Computed values

We ran r²SCAN, with faces that a learned potential relaxed and DFT didn't on BaSrPtHg [F-43m] and found that its 5 nm particle formation energy from slabs optimized with a machine learning potential rather than DFT is -0.484 eV per atom.

When SrMnF6 [R-3m, No. 166] is calculated with r²SCAN, with faces that a learned potential relaxed and DFT didn't, the 5 nm particle formation energy from slabs optimized with a machine learning potential rather than DFT is -3.293 eV per atom.

We ran r²SCAN, with faces that a learned potential relaxed and DFT didn't on K3Mg2F7 [I4/mmm, No. 139] and found that its 5 nm particle formation energy from slabs optimized with a machine learning potential rather than DFT is -3.418 eV per atom.

When Y2Ni2Br [P63/mmc, No. 194] is calculated with PBEsol, with faces that a learned potential relaxed and DFT didn't, the 5 nm particle formation energy from slabs optimized with a machine learning potential rather than DFT is -0.651 eV per atom.

We ran r²SCAN+rVV10, with faces that a learned potential relaxed and DFT didn't on Hg2Cd3 [P-3m1, No. 164] (face: (0 0 1)) and found that its 5 nm particle formation energy from slabs optimized with a machine learning potential rather than DFT is 0.137 eV per atom.

We ran r²SCAN, with faces that a learned potential relaxed and DFT didn't on TmS2 (thulium disulfide) [P21/c, No. 14] and found that its 5 nm particle formation energy from slabs optimized with a machine learning potential rather than DFT is -1.825 eV per atom.

We ran r²SCAN, with faces that a learned potential relaxed and DFT didn't on LiGdOSe [P4/nmm, No. 129] (face: (0 0 1)) and found that its 5 nm particle formation energy from slabs optimized with a machine learning potential rather than DFT is -2.487 eV per atom.

We ran r²SCAN, with faces that a learned potential relaxed and DFT didn't on delafossite-type NdCuO2 and found that its 5 nm particle formation energy from slabs optimized with a machine learning potential rather than DFT is -2.324 eV per atom.

When Mo2Ga2C [P63/mmc, No. 194] is calculated with r²SCAN, with faces that a learned potential relaxed and DFT didn't, the 5 nm particle formation energy from slabs optimized with a machine learning potential rather than DFT is 0.091 eV per atom.

We ran r²SCAN, with faces that a learned potential relaxed and DFT didn't on CaPdF4 [I4/mcm, No. 140] and found that its 5 nm particle formation energy from slabs optimized with a machine learning potential rather than DFT is -2.751 eV per atom.

When La2TeS2 [P-3m1, No. 164] is calculated with r²SCAN+rVV10, with faces that a learned potential relaxed and DFT didn't, the 5 nm particle formation energy from slabs optimized with a machine learning potential rather than DFT is -2.187 eV per atom.

When Ti2Cd2O [P-3m1, No. 164] (face: (0 0 1)) is calculated with r²SCAN, with faces that a learned potential relaxed and DFT didn't, the 5 nm particle formation energy from slabs optimized with a machine learning potential rather than DFT is -0.946 eV per atom.

We ran r²SCAN, with faces that a learned potential relaxed and DFT didn't on Ba2ZnF6 [I4/mmm] and found that its 5 nm particle formation energy from slabs optimized with a machine learning potential rather than DFT is -3.599 eV per atom.

When CsLiZn2Sb2 [P-3m1, No. 164] (face: (0 0 1)) is calculated with r²SCAN, with faces that a learned potential relaxed and DFT didn't, the 5 nm particle formation energy from slabs optimized with a machine learning potential rather than DFT is -0.378 eV per atom.

When hexagonal lanthanum trichloride [P63/m, No. 176] (face: (0 0 1)) is calculated with r²SCAN, with faces that a learned potential relaxed and DFT didn't, the 5 nm particle formation energy from slabs optimized with a machine learning potential rather than DFT is -2.721 eV per atom.

We ran r²SCAN, with faces that a learned potential relaxed and DFT didn't on SrGaC3 [P6/mmm] and found that its 5 nm particle formation energy from slabs optimized with a machine learning potential rather than DFT is -0.125 eV per atom.

We ran r²SCAN, with faces that a learned potential relaxed and DFT didn't on CaTm2HfS6 [R3, No. 146] and found that its 5 nm particle formation energy from slabs optimized with a machine learning potential rather than DFT is -2.038 eV per atom.

We ran r²SCAN, with faces that a learned potential relaxed and DFT didn't on Eu2YO4Br [R-3m, No. 166] and found that its 5 nm particle formation energy from slabs optimized with a machine learning potential rather than DFT is -3.015 eV per atom.

We ran r²SCAN, with faces that a learned potential relaxed and DFT didn't on TmBiS3 [R-3, No. 148] and found that its 5 nm particle formation energy from slabs optimized with a machine learning potential rather than DFT is -1.268 eV per atom.

We ran r²SCAN, with faces that a learned potential relaxed and DFT didn't on NdNiSi2 [Cmcm] (face: (0 1 0)) and found that its 5 nm particle formation energy from slabs optimized with a machine learning potential rather than DFT is -0.625 eV per atom.

When cubic Hf3N4 [I-43d] is calculated with r²SCAN, with faces that a learned potential relaxed and DFT didn't, the 5 nm particle formation energy from slabs optimized with a machine learning potential rather than DFT is -1.575 eV per atom.

When La2Os2I [P-6m2, No. 187] (face: (0 0 1)) is calculated with r²SCAN, with faces that a learned potential relaxed and DFT didn't, the 5 nm particle formation energy from slabs optimized with a machine learning potential rather than DFT is -0.473 eV per atom.

We ran r²SCAN, with faces that a learned potential relaxed and DFT didn't on BaMg2F6 [C2/m, No. 12] and found that its 5 nm particle formation energy from slabs optimized with a machine learning potential rather than DFT is -3.839 eV per atom.

We ran r²SCAN, with faces that a learned potential relaxed and DFT didn't on Ti2Cd4N [P-3m1, No. 164] and found that its 5 nm particle formation energy from slabs optimized with a machine learning potential rather than DFT is -0.484 eV per atom.

When SrGaGeH [P3m1, No. 156] (face: (0 0 1)) is calculated with r²SCAN, with faces that a learned potential relaxed and DFT didn't, the 5 nm particle formation energy from slabs optimized with a machine learning potential rather than DFT is -0.443 eV per atom.

We ran r²SCAN, with faces that a learned potential relaxed and DFT didn't on GdPtP [P-6m2, No. 187] (face: (0 0 1)) and found that its 5 nm particle formation energy from slabs optimized with a machine learning potential rather than DFT is -1.243 eV per atom.

We ran BEEF-vdW, with faces that a learned potential relaxed and DFT didn't on Zr2HSe [P3m1, No. 156] (face: (0 0 1)) and found that its 5 nm particle formation energy from slabs optimized with a machine learning potential rather than DFT is -0.519 eV per atom.

We ran r²SCAN, with faces that a learned potential relaxed and DFT didn't on delafossite YCuO2 [R-3m, No. 166] and found that its 5 nm particle formation energy from slabs optimized with a machine learning potential rather than DFT is -2.455 eV per atom.

We ran r²SCAN, with faces that a learned potential relaxed and DFT didn't on Ni2GeTe [P3m1, No. 156] (face: (0 0 1)) and found that its 5 nm particle formation energy from slabs optimized with a machine learning potential rather than DFT is 0.046 eV per atom.

When Ti2Hg2O [P-3m1, No. 164] (face: (0 0 1)) is calculated with r²SCAN, with faces that a learned potential relaxed and DFT didn't, the 5 nm particle formation energy from slabs optimized with a machine learning potential rather than DFT is -0.934 eV per atom.

We ran r²SCAN, with faces that a learned potential relaxed and DFT didn't on SrNiF6 [R-3m, No. 166] and found that its 5 nm particle formation energy from slabs optimized with a machine learning potential rather than DFT is -2.700 eV per atom.

We ran r²SCAN, with faces that a learned potential relaxed and DFT didn't on V2ZnGaN [P3m1, No. 156] and found that its 5 nm particle formation energy from slabs optimized with a machine learning potential rather than DFT is -0.458 eV per atom.